Calculated properties

compound & case & functional & remark & strongest-binding-site segregation energy, relative to the most stable site in bulk Ir (negative if bound) [eV] \\
\hline
C at the Σ9 symmetric tilt GB in fcc Ir with boundary plane (114) and tilt axis [1-10] & 0.8 solute atoms per nm² & r²SCAN & this method missed its lab check; a lower structure may exist & -1.83 \\